{"compound": "aluminum fluoride (AlF3)", "system": "struck Al lattice atom, α-AlF3, CN = 6 (F), 176 atoms, 0 K, knock-on ~3° from [11-20], 38° from the closest bond, miss distance 0.2 Å to the Al atom 4.8 Å in front", "method": "r2SCAN molecular dynamics", "peak kinetic energy of the most energetic secondary recoil for a primary recoil of 35.7 eV [eV]": 8.9, "peak kinetic energy of the most energetic secondary recoil for a primary recoil of 42.8 eV [eV]": 13.1, "peak kinetic energy of the most energetic secondary recoil for a primary recoil of 51.4 eV [eV]": 18.0, "peak kinetic energy of the most energetic secondary recoil for a primary recoil of 56.3 eV [eV]": 20.6, "peak kinetic energy of the most energetic secondary recoil for a primary recoil of 61.6 eV [eV]": 23.1}
{"compound": "boron nitride (BN)", "system": "struck B lattice atom, h-BN structure, bonded to 3 N, 192-atom cell, 0 K, r2SCAN+rVV10 lattice parameters, PKA direction [0.82 0.18 -1 0.92] in four-index notation, 69° off-bond, 0.7 Å impact parameter on the B atom 4.3 Å ahead", "method": "r2SCAN molecular dynamics", "peak kinetic energy of the most energetic secondary recoil for a primary recoil of 11.9 eV [eV]": 1.4, "peak kinetic energy of the most energetic secondary recoil for a primary recoil of 14.3 eV [eV]": 1.7, "peak kinetic energy of the most energetic secondary recoil for a primary recoil of 17.2 eV [eV]": 1.8, "peak kinetic energy of the most energetic secondary recoil for a primary recoil of 18.8 eV [eV]": 2.3, "peak kinetic energy of the most energetic secondary recoil for a primary recoil of 20.6 eV [eV]": 1.6, "peak kinetic energy of the most energetic secondary recoil for a primary recoil of 22.6 eV [eV]": 3.5}
{"compound": "tungsten diselenide (WSe2)", "system": "struck Se lattice atom, 2H stacking, CN = 3 (W), 150-atom cell, 0 K, cell parameters from r2SCAN+rVV10, launched about 3° from a bond line, towards the bonded atom, 3° off the nearest bond, 46° to c, miss distance 0.1 Å from the W atom 2.5 Å in front", "method": "r2SCAN molecular dynamics", "peak kinetic energy of the most energetic secondary recoil for a primary recoil of 32.6 eV [eV]": 21.1, "peak kinetic energy of the most energetic secondary recoil for a primary recoil of 35.7 eV [eV]": 23.5}
{"compound": "cubic gallium phosphide (GaP)", "space_group": "F-43m, No. 216", "system": "struck Ga lattice atom, 144-atom simulation box at 0 K, 4 bonded P neighbours, knock-on along [-1 -0.72 0.65] at 11° to the direction towards one of them, P atom 2.3 Å forward along the recoil axis and 0.5 Å off it", "method": "r2SCAN molecular dynamics", "peak kinetic energy of the most energetic secondary recoil for a primary recoil of 17.2 eV [eV]": 10.1, "peak kinetic energy of the most energetic secondary recoil for a primary recoil of 18.8 eV [eV]": 11.2, "peak kinetic energy of the most energetic secondary recoil for a primary recoil of 20.6 eV [eV]": 12.4}
{"compound": "cubic aluminum arsenide (AlAs)", "space_group": "F-43m, No. 216", "system": "struck As lattice atom, coordination 4 Al, 144-atom box, 0 K, recoil angle ≈3° to [110] and 33° to a PKA-to-neighbor bond vector, impact parameter b = 0.2 Å for As 4.0 Å ahead", "method": "r2SCAN molecular dynamics", "peak kinetic energy of the most energetic secondary recoil for a primary recoil of 6.91 eV [eV]": 1.6, "peak kinetic energy of the most energetic secondary recoil for a primary recoil of 8.29 eV [eV]": 2.0, "peak kinetic energy of the most energetic secondary recoil for a primary recoil of 9.95 eV [eV]": 2.3, "peak kinetic energy of the most energetic secondary recoil for a primary recoil of 11.9 eV [eV]": 2.8, "peak kinetic energy of the most energetic secondary recoil for a primary recoil of 14.3 eV [eV]": 3.3, "peak kinetic energy of the most energetic secondary recoil for a primary recoil of 17.2 eV [eV]": 3.8}
{"compound": "AlN", "space_group": "P63mc", "system": "recoiling Al atom, wurtzite structure, bonded to 4 N, 192-atom cell at 0 K, kicked about 3° off [10-10], 59° from pointing at a bonded neighbour, on a line that passes 0.5 Å from the N atom 3.6 Å ahead", "method": "r2SCAN molecular dynamics", "peak kinetic energy of the most energetic secondary recoil for a primary recoil of 11.9 eV [eV]": 2.8, "peak kinetic energy of the most energetic secondary recoil for a primary recoil of 14.3 eV [eV]": 3.1, "peak kinetic energy of the most energetic secondary recoil for a primary recoil of 17.2 eV [eV]": 3.5, "peak kinetic energy of the most energetic secondary recoil for a primary recoil of 20.6 eV [eV]": 3.7, "peak kinetic energy of the most energetic secondary recoil for a primary recoil of 24.8 eV [eV]": 4.0, "peak kinetic energy of the most energetic secondary recoil for a primary recoil of 29.7 eV [eV]": 4.3}
{"compound": "IGZO (InGaZnO4)", "system": "struck O lattice atom, layered Ga/Zn-ordered phase, b < a < c, coordinated to 1 Ga + 3 In, 182 atoms, T = 0 K, direction about 3° from [010] at 43° to the closest bond, passing 0.2 Å from the O atom 3.3 Å along the path", "method": "r2SCAN molecular dynamics", "peak kinetic energy of the most energetic secondary recoil for a primary recoil of 11.9 eV [eV]": 0.8, "peak kinetic energy of the most energetic secondary recoil for a primary recoil of 14.3 eV [eV]": 0.9, "peak kinetic energy of the most energetic secondary recoil for a primary recoil of 17.2 eV [eV]": 1.2}
{"compound": "GaSb", "space_group": "F-43m", "system": "recoiling Sb atom, bonded to 4 Ga, 144-atom cell at 0 K, kicked along [0.75 0.4 1], 54° from pointing at a bonded neighbour, on a line that passes 1.4 Å from the Sb atom 4.1 Å ahead", "method": "r2SCAN molecular dynamics", "peak kinetic energy of the most energetic secondary recoil for a primary recoil of 6.91 eV [eV]": 1.9, "peak kinetic energy of the most energetic secondary recoil for a primary recoil of 8.29 eV [eV]": 1.7, "peak kinetic energy of the most energetic secondary recoil for a primary recoil of 9.95 eV [eV]": 2.2, "peak kinetic energy of the most energetic secondary recoil for a primary recoil of 11.9 eV [eV]": 2.3, "peak kinetic energy of the most energetic secondary recoil for a primary recoil of 13.1 eV [eV]": 1.0, "peak kinetic energy of the most energetic secondary recoil for a primary recoil of 14.3 eV [eV]": 1.2}
{"compound": "Sb2Te3", "system": "recoiling Sb atom, tetradymite structure, bonded to 6 Te, 140-atom cell at 0 K, at r2SCAN+rVV10's lattice, kicked about 3° off the line of one of its bonds, towards that neighbour, 3° from pointing at a bonded neighbour, 54° from the c axis, on a line that passes 0.1 Å from the Te atom 3.0 Å ahead", "method": "r2SCAN molecular dynamics", "peak kinetic energy of the most energetic secondary recoil for a primary recoil of 6.91 eV [eV]": 5.4, "peak kinetic energy of the most energetic secondary recoil for a primary recoil of 8.29 eV [eV]": 6.6, "peak kinetic energy of the most energetic secondary recoil for a primary recoil of 9.95 eV [eV]": 8.1, "peak kinetic energy of the most energetic secondary recoil for a primary recoil of 11.9 eV [eV]": 9.9, "peak kinetic energy of the most energetic secondary recoil for a primary recoil of 13.1 eV [eV]": 10.9, "peak kinetic energy of the most energetic secondary recoil for a primary recoil of 14.3 eV [eV]": 12.1}